| formula | symmetry | case | method | remark | result |
|---|---|---|---|---|---|
| TaW2SnS8 | P3m1 | neutral point defect V_W (site 1 of 2), 36-atom supercell | r2SCAN+rVV10 | - | N(E) within ~0.4 eV of EF 0.228 states/eV per atom |
| CuAl2O4 | I4_1/amd | point defect Cd_Cu, 1 in every 4 substituted | DFT-PBEsol | - | N(E) within ~0.4 eV of EF 0.381 states/eV per atom; degree of spin polarisation around EF -73.84 %; total spin magnetic moment of the cell 3 Bohr magnetons; largest on-site spin moment 0.667 Bohr magnetons |
| Ag3Al5 | P4mm | point defect Pb_Al (site 5 of 5), 1 in every 20 substituted | r2SCAN+rVV10 | - | N(E) within ~0.4 eV of EF 0.311 states/eV per atom |
| Nb3N | Pnma | - | DFT (LDA) | - | N(E) within ~0.4 eV of EF 0.548 states/eV per atom |
| UFe3B2 | P6/mmm | neutral point defect V_B, 36-atom supercell | DFT-PBEsol | - | N(E) within ~0.4 eV of EF 1.034 states/eV per atom |
| HfTaSSe3 | P3m1 | - | r2SCAN+D3(BJ) | - | N(E) within ~0.4 eV of EF 0.346 states/eV per atom |
| A15 Nb3Al | Pm-3n | point defect Ga_Al, 12.5% Ga-doped | rVV10 | doubtful: the cells may differ in a second way, such as a distortion that only some of them made, so their differences needn't come from the stated change | N(E) within ~0.4 eV of EF 1.259 states/eV per atom |
| HfTi3Cr3N7 | I4mm | - | LDA+U | not the ground state | N(E) within ~0.4 eV of EF 0.331 states/eV per atom; degree of spin polarisation around EF 8.17 %; largest on-site spin moment 2.878 Bohr magnetons |
| Sc8SiAs3Te4 | R-3m | - | hybrid DFT (HSE06) | - | N(E) within ~0.4 eV of EF 0.323 states/eV per atom |
| Pt | Fm-3m | Bi substituting for Pt, 1 in 27 | hybrid DFT (HSE06) | - | N(E) within ~0.4 eV of EF 1.093 states/eV per atom |
| Ta4CN3 | P-6m2 | point defect O_N (site 1 of 2), 1 in every 12 substituted | DFT (r2SCAN) | - | N(E) within ~0.4 eV of EF 0.277 states/eV per atom |
| Mg2RhIn3 | Pmma | neutral Mg vacancy (10-fold site), 24-atom cell | DFT (r2SCAN) | - | N(E) within ~0.4 eV of EF 0.388 states/eV per atom |
| SrCuGa6 | P4/mmm | neutral point defect V_Ga (next to 2 Cu and 3 Ga), 32-atom supercell | vdW-DF3-opt2 | - | N(E) within ~0.4 eV of EF 0.297 states/eV per atom |
| α-Ta | - | point defect Y_Ta, 6.25% Y-doped | DFT (LDA) | - | N(E) within ~0.4 eV of EF 1.307 states/eV per atom |
| Ba2TiNbO6 | Fm-3m | neutral point defect Ba_i, 30-atom supercell | MS-B86bl | - | N(E) within ~0.4 eV of EF 0.238 states/eV per atom |
| HfSnS2Te2 | P-3m1 | neutral S vacancy, 24-atom cell | vdW-DF2 | - | N(E) within ~0.4 eV of EF 0.259 states/eV per atom |
| BaNi2SnSb | P4/nmm | neutral Ba vacancy, 30-atom cell | DFT (r2SCAN) | - | N(E) within ~0.4 eV of EF 0.685 states/eV per atom |
| RuIrO4 | Cmmm | - | DFT (r2SCAN) | - | N(E) within ~0.4 eV of EF 0.456 states/eV per atom |
| La2RuAgC | P4/mmm | - | hybrid DFT (HSE06) | - | N(E) within ~0.4 eV of EF 0.403 states/eV per atom |
| rutile VO2 | - | point defect Co_V, 25% Co-doped | MS1 | - | N(E) within ~0.4 eV of EF 0.292 states/eV per atom; degree of spin polarisation around EF 87.96 %; total spin magnetic moment of the cell 1.998 Bohr magnetons; largest on-site spin moment 0.786 Bohr magnetons |
| V8Zn | I4/mmm | neutral point defect B_i, 27-atom supercell | DFT (r2SCAN) | - | N(E) within ~0.4 eV of EF 1.117 states/eV per atom |
| Nb2Ru | I4/mmm | - | HISS | - | N(E) within ~0.4 eV of EF 0.537 states/eV per atom |
| Mg2NiAl3 | P6_3/mmc | neutral point defect V_Mg, 36-atom supercell | DFT (r2SCAN) | - | N(E) within ~0.4 eV of EF 0.312 states/eV per atom |
| FeSi | Pm-3m | Re substituting for Fe, 1 in 16 | DFT (LDA) | - | N(E) within ~0.4 eV of EF 0.306 states/eV per atom |
| Zr4AlC3 | P63/mmc | - | v2-sregTM | - | N(E) within ~0.4 eV of EF 0.256 states/eV per atom |
| TaZrS4 | P2/m | point defect Sb_S (next to 2 Ta and 1 Zr), 1 in every 16 substituted | optB88-vdW | doubtful: the average over energy may be far from the value at the Fermi level itself, and can even change the other way | N(E) within ~0.4 eV of EF 0.350 states/eV per atom |
| Pd5Au2Ag | Pbam | - | DFT (r2SCAN) | - | N(E) within ~0.4 eV of EF 1.005 states/eV per atom |
| Y6In2NO | Fm-3m | - | SOGGA | - | N(E) within ~0.4 eV of EF 0.487 states/eV per atom |
| La2Zn2In3 | P2_1/m | point defect Al_Zn, 1 in every 8 substituted | hybrid DFT (HSE06) | doubtful: the average over energy may be far from the value at the Fermi level itself, and can even change the other way | N(E) within ~0.4 eV of EF 0.305 states/eV per atom |
| Sr2Zn4GeSi3 | P-4m2 | neutral point defect O_i, 30-atom supercell | DFT-PBEsol | - | N(E) within ~0.4 eV of EF 0.201 states/eV per atom |
| LaY4Al5 | P4/mmm | - | DFT (r2SCAN) | - | N(E) within ~0.4 eV of EF 0.415 states/eV per atom |
| Mg4ZnIn5 | P-1 | neutral In vacancy (next to 4 In, 7 Mg and 1 Zn), 30-atom cell | r2SCAN+SOC | - | N(E) within ~0.4 eV of EF 0.365 states/eV per atom |